formula  space group  system  theory  remark  ³⁵Cl quadrupole coupling constant [MHz]
monoclinic zirconium oxide  P2₁/c, monoclinic  La–Cl complex (La_Zr–Cl_O), charge -1, spin 1/2, on the O site with 3 Zr at a mean 2.09 Å, about C1 symmetry, nucleus: Cl with 2 Zr at 2.46 to 2.49 Å, 2 O at 2.60 to 2.67 Å and 1 La at 2.78 Å, part of the defect, 2.49 Å from the atom with the most spin  PBEsol on HSE06 geometries  the sign means little, as η is near 1  -12.4